Computed values

Calculations on monoclinic C₄H₅F₂NO₂ (P2₁/c) with r²SCAN+rVV10 yield an electron DOS effective mass of 4.0 m_0, a 300 K effective density of conduction-band states NC of 2e+20 cm⁻³, an energy separation to the next conduction band of 0.00 eV, a hole effective mass of 11 m_0, a hole DOS mass mdh of 11 m_0 and a Nv at 300 K of 9.7e+20 cm⁻³. Calculations on V6O7F5 (P1) with r²SCAN+U yield an electron DOS effective mass of 3.9 m_0, a 300 K effective density of conduction-band states NC of 1.9e+20 cm⁻³, an energy of the next same-spin conduction band above the lowest conduction band of 0.08 eV, an exchange splitting between the conduction band minima of the two spin channels of 1.37 eV, a hole effective mass of 5.2 m_0 and a hole DOS mass mdh of 4.8 m_0. With r2SCAN, we obtain for monoclinic Na₃NpHf₂N₆ (C2/m) an electron DOS effective mass of 12 m_0, a 300 K effective density of conduction-band states NC of 1.1e+21 cm⁻³, an energy separation to the next conduction band of 0.42 eV, a hole effective mass of 2.3 m_0, a hole DOS mass mdh of 2.8 m_0 and a Nv at 300 K of 1.2e+20 cm⁻³. With r2SCAN, we obtain for orthorhombic CsBeMnS₃ (Cmcm) an electron DOS effective mass of 6.3 m_0, a 300 K effective density of conduction-band states NC of 4e+20 cm⁻³, an energy of the next same-spin conduction band above the lowest conduction band of 0.00 eV, a hole effective mass of 1.3 m_0, a hole DOS mass mdh of 4.1 m_0 and a Nv at 300 K of 2.1e+20 cm⁻³. With r²SCAN+rVV10, we obtain for rhombohedral TaHSe₂ (R3m) an electron DOS effective mass of 2.0 m_0, a 300 K effective density of conduction-band states NC of 6.9e+19 cm⁻³, an energy separation to the next conduction band of 0.79 eV, a hole effective mass of 0.92 m_0, a hole DOS mass mdh of 2.5 m_0 and a Nv at 300 K of 1e+20 cm⁻³. With r2SCAN, we obtain for orthorhombic LiCaTa₂O₆F (Imma) an electron DOS effective mass of 0.93 m_0, a 300 K effective density of conduction-band states NC of 2.3e+19 cm⁻³, an energy separation to the next conduction band of 0.03 eV, a hole effective mass of 2.6 m_0, a hole DOS mass mdh of 5.1 m_0 and a Nv at 300 K of 2.9e+20 cm⁻³. Calculations on monoclinic RbTlNbBr₆ (C2/c) with r²SCAN+rVV10 yield an electron DOS effective mass of 3.1 m_0, a 300 K effective density of conduction-band states NC of 1.4e+20 cm⁻³, an energy of the next same-spin conduction band above the lowest conduction band of 0.00 eV, an exchange splitting between the conduction band minima of the two spin channels of 0.48 eV, a hole effective mass of 5.3 m_0 and a hole DOS mass mdh of 4.9 m_0. With r²SCAN+rVV10, we obtain for monoclinic C₁₇H₁₅BrO (C2) an electron DOS effective mass of 9.5 m_0, a 300 K effective density of conduction-band states NC of 7.3e+20 cm⁻³, an energy separation to the next conduction band of 0.04 eV, a hole effective mass of 9.0 m_0, a hole DOS mass mdh of 7.2 m_0 and a Nv at 300 K of 4.8e+20 cm⁻³. With r2SCAN, we obtain for orthorhombic Cs₂CdSn (Cmcm) an electron DOS effective mass of 0.53 m_0, a 300 K effective density of conduction-band states NC of 9.8e+18 cm⁻³, an energy separation to the next conduction band of 0.50 eV, a hole effective mass of 1.4 m_0, a hole DOS mass mdh of 1.4 m_0 and a Nv at 300 K of 4e+19 cm⁻³. With r2SCAN, we obtain for hexagonal K₃Nb₃O₆(BO₃)₂ (P6̄2m) an electron DOS effective mass of 0.66 m_0, a 300 K effective density of conduction-band states NC of 1.3e+19 cm⁻³, an energy separation to the next conduction band of 0.41 eV, a hole effective mass of 5.8 m_0, a hole DOS mass mdh of 14 m_0 and a Nv at 300 K of 1.2e+21 cm⁻³. With r²SCAN+rVV10, we obtain for monoclinic K₂NaPaSe₄ (P2/m) an electron DOS effective mass of 14 m_0, a 300 K effective density of conduction-band states NC of 1.4e+21 cm⁻³, an energy separation to the next conduction band of 0.02 eV, a hole effective mass of 2.4 m_0, a hole DOS mass mdh of 3.4 m_0 and a Nv at 300 K of 1.6e+20 cm⁻³. With r²SCAN+rVV10, we obtain for C8H15F3N4O4 (P21) an electron DOS effective mass of 24 m_0, a 300 K effective density of conduction-band states NC of 3e+21 cm⁻³, an energy separation to the next conduction band of 0.00 eV, a hole effective mass of 13 m_0, a hole DOS mass mdh of 13 m_0 and a Nv at 300 K of 1.1e+21 cm⁻³. With r2SCAN, we obtain for scheelite-type YVO₄ an electron DOS effective mass of 4.9 m_0, a 300 K effective density of conduction-band states NC of 2.7e+20 cm⁻³, an energy separation to the next conduction band of 0.00 eV, a hole effective mass of 3.0 m_0, a hole DOS mass mdh of 5.9 m_0 and a Nv at 300 K of 3.6e+20 cm⁻³. With r²SCAN+rVV10, we obtain for tetragonal BiGa₂Se₄ (P4/nnc) an electron DOS effective mass of 3.4 m_0, a 300 K effective density of conduction-band states NC of 1.5e+20 cm⁻³, an energy separation to the next conduction band of 0.00 eV, a hole effective mass of 0.97 m_0, a hole DOS mass mdh of 1.8 m_0 and a Nv at 300 K of 6.1e+19 cm⁻³. With r²SCAN+rVV10, we obtain for Rb2HgZn2Se4 (C2/m) an electron DOS effective mass of 0.29 m_0, a 300 K effective density of conduction-band states NC of 3.9e+18 cm⁻³, an energy separation to the next conduction band of 1.11 eV, a hole effective mass of 0.80 m_0, a hole DOS mass mdh of 2.3 m_0 and a Nv at 300 K of 8.8e+19 cm⁻³. Calculations on triclinic RhP₃O₉ (P1̄) with r2SCAN yield an electron DOS effective mass of 6.9 m_0, a 300 K effective density of conduction-band states NC of 4.6e+20 cm⁻³, an energy separation to the next conduction band of 0.01 eV, a hole effective mass of 4.9 m_0, a hole DOS mass mdh of 13 m_0 and a Nv at 300 K of 1.1e+21 cm⁻³.